DFT results

| Formula | Symmetry | Case | Theory | Result | measured |
|---|---|---|---|---|---|
| tetragonal FeN3Re2 | P4/mmm | spin-unpolarized | DFT-r2SCAN | V/N 10.3 Å^3/atom | - |
| tetragonal Mg2S4Sn | I-4 | - | r²SCAN+rVV10 | calculated min. direct gap 2.57 eV | Mg2S4Sn (orthorhombic, Pnma): band gap 2.05 eV (approximate) |
| monoclinic molybdenum(V) oxide | Pc | - | r²SCAN+U | elastic shear modulus 32 GPa; Young's modulus (Y) 81 GPa | - |
| orthorhombic AlCrGeSe5 | Pnma | - | r²SCAN+rVV10 | ρ_calc 4.47 g cm⁻³; ΔE vs. competing phases 44 meV atom⁻¹; atomisation energy per atom 3.79 eV atom⁻¹ | - |